DFT results

| compound | space group | theory | remark | result |
|---|---|---|---|---|
| BaTi₂O₅ (barium dititanate) | #59 | PET-MAD-S 1.6 (machine-learned potential) | - | shear modulus (Hill average) 35.81 GPa; Young's modulus (Hill average) 88.69 GPa; Poisson's ratio (Hill average) 0.238; longitudinal speed of sound in a polycrystal 4.912 km/s; transverse speed of sound in a polycrystal 2.878 km/s; elastic Debye temperature 385.0 K |
| Be₂Si₂Bi₃Sb | #5 | PET-OMAD-S (machine-learned potential) | - | shear modulus (Hill average) 28.95 GPa; Young's modulus (Hill average) 73.12 GPa; Poisson's ratio (Hill average) 0.263; longitudinal speed of sound in a polycrystal 3.704 km/s; transverse speed of sound in a polycrystal 2.100 km/s; elastic Debye temperature 234.6 K |
| In₄Sb₃P | #215 | PET-OMAD-S (machine-learned potential) | - | shear modulus (Hill average) 19.70 GPa; Young's modulus (Hill average) 51.88 GPa; highest zone-centre vibration of the computed cell 277.4 cm⁻¹; energy of mixing from InP and InSb in the F-43m structure 28.14 meV/atom; Poisson's ratio (Hill average) 0.317; Vickers hardness (empirical estimate) 2.974 GPa |
| CuAlSiSe₄ | #82 | PBEsol | - | shear modulus (Hill average) 25.26 GPa; Young's modulus (Hill average) 63.69 GPa; elastic constant C11 66.97 GPa; elastic constant C12 22.66 GPa; elastic constant C13 38.94 GPa |
| Mg₄NiCu | #97 | PET-OMat-S (machine-learned potential) | - | shear modulus (Hill average) 25.99 GPa; Young's modulus (Hill average) 67.72 GPa; elastic constant C11 80.35 GPa; elastic constant C12 58.52 GPa; elastic constant C13 34.51 GPa; elastic constant C33 99.07 GPa |
| MgTi₂W | #123 | SevenNet-0 (machine-learned potential) | doubtful: it relaxed to a cell whose proportions differ from the given one's by over 8% | shear modulus (Hill average) 22.42 GPa; Young's modulus (Hill average) 62.27 GPa; elastic constant C11 142.8 GPa; elastic constant C12 55.30 GPa; elastic constant C13 84.07 GPa; elastic constant C33 108.7 GPa |
| Mn₂Fe₄Al₅Sn | #44 | MACE-MPA-0 (machine-learned potential) | - | shear modulus (Hill average) 51.30 GPa; Young's modulus (Hill average) 131.5 GPa; highest zone-centre vibration of the computed cell 329.1 cm⁻¹; energy of mixing from MnFe2Sn3 and MnFe2Al3 in the Cmmm structure 11.39 meV/atom; Poisson's ratio (Hill average) 0.282; longitudinal speed of sound in a polycrystal 5.706 km/s |
| Ba4SeS3I4 | C2 | PBEsol | - | shear modulus (Hill average) 9.83 GPa; Young's modulus (Hill average) 25.75 GPa; highest zone-centre vibration of the computed cell 487.1 cm⁻¹; energy of mixing from BaSI and BaSeI in the C2/m structure 4.718 meV/atom; Poisson's ratio (Hill average) 0.309; longitudinal speed of sound in a polycrystal 2.726 km/s |
| HfNbTi₂C₄ | #10 | PET-OMat-S (machine-learned potential) | - | shear modulus (Hill average) 173.1 GPa; Young's modulus (Hill average) 422.3 GPa; Poisson's ratio (Hill average) 0.220; longitudinal speed of sound in a polycrystal 7.876 km/s; transverse speed of sound in a polycrystal 4.720 km/s; elastic Debye temperature 697.1 K |
| AgCd₂GaS₄ | #121 | PET-OMat-S (machine-learned potential) | - | shear modulus (Hill average) 18.62 GPa; Young's modulus (Hill average) 50.25 GPa; elastic constant C11 71.49 GPa; elastic constant C12 49.78 GPa; elastic constant C13 47.31 GPa; elastic constant C33 68.46 GPa |
| Ga₃BN₃As | #156 | MACE-MPA-0 (machine-learned potential) | - | shear modulus (Hill average) 73.02 GPa; Young's modulus (Hill average) 181.9 GPa; elastic constant C11 228.5 GPa; elastic constant C12 80.22 GPa; elastic constant C13 49.49 GPa; elastic constant C33 255.3 GPa |
| Sc₂MoGa₅ | #107 | PET-OMat-S (machine-learned potential) | - | shear modulus (Hill average) 31.15 GPa; Young's modulus (Hill average) 84.40 GPa; elastic constant C11 126.8 GPa; elastic constant C12 87.06 GPa; elastic constant C13 72.26 GPa; elastic constant C33 156.2 GPa |